Computed values

ferroelectric CsH2AsO4 by DFT-r2SCAN → mass per unit volume 3.55 g/cm^3, decomposition energy (negative if stable) -15 meV atom⁻¹, cohesion energy 3.92 eV per atom; vs expt.: CsH2AsO4 (I-42d): density 3.53 g/cm³ (single crystal)
AgCrSe2 (R3m) by r2SCAN+rVV10 → electron density-of-states effective mass 1.68 m_0, electron effective mass in the lightest direction 0.44 m_0, heaviest principal electron mass 0.79 m_0, interband spacing to the next-higher band at the electron band edge 0.94 eV, density of states effective mass of holes mdh 1.38 m_0, smallest principal effective mass of holes 0.88 m_0
Rh4ZnB3 (Pmmm) by DFT-r2SCAN → current spin polarization (I_maj − I_min)/(I_maj + I_min) 0.0 %, minimum plasma energy ħω_p over all directions 3.56 eV, highest Drude plasma frequency along any direction 5.65 eV, ρλ 13.5 10⁻¹⁶ Ω m², resistivity–mean free path product along the most favorable axis 9.6 10⁻¹⁶ Ω m², worst-axis ρλ product 28.5 10⁻¹⁶ Ω m²
NaPdCd2 (Fm-3m) by DFT-r2SCAN → fraction of incident solar radiation absorbed by a flat surface 20 %, negative of the ratio of the real to the imaginary part of the permittivity at 633 nm 1.52, R(633 nm) 76 %, visible light transmittance of a film 10 nm thick 40 %, absolute reflectance anisotropy between polarizations at 633 nm 0 points, Ep,mid/Ep,max of the three principal plasma energies 1
Ba2Cd (I4/mmm) by DFT-PBEsol → ω_log 6.7 meV, intrinsic London penetration depth 68 nm, superconducting coherence length in the clean limit 1708 nm, product λ⟨ω²⟩ of EPC constant and mean square phonon frequency 25 meV²
arsenopyrite-type RuSbS by r2SCAN, of the electrons alone, at long wavelengths → RI 4.278, double refraction 0.157
Be7SiN6 (Pmn21) by DFT-PBEsol → mass per unit volume 2.88 g/cm^3
Li10Zn4O9 (P42/nmc) by DFT-r2SCAN → phonon MFP at 50% of cumulative κL at 300 K from the Boltzmann transport equation with r2SCAN 39.7 nm, four-phonon scattering fraction for heat-carrying modes at 300 K from the Boltzmann transport equation with r2SCAN 5 %
AgAlGe (Ama2), wavelength: 633, thickness: 10 by PBEsol, from the optical spectrum → intraband plasma frequency 6.47 eV
TaMoSe3Cl (P3m1) by r2SCAN+D4 → net magnetization 0.00 Bohr magnetons per atom
NaOCN (R3m) by DFT-HSE06 → computed bandgap 5.92 eV
W3Pt (P21/m) by time-dependent r2SCAN → main EELS peak energy (TDDFT) 26.5 eV